NaTe3 (P-3c1): calculated and measured properties

Formation energy: calculated: r²SCAN+rVV10 -0.466 eV/atom; r2SCAN -0.474 eV/atom | measured: -210.6 kJ/mol, or -0.5457 eV/atom (formation enthalpy); -50.3 kcal/mol, or -0.545 eV/atom (formation enthalpy, 298 K)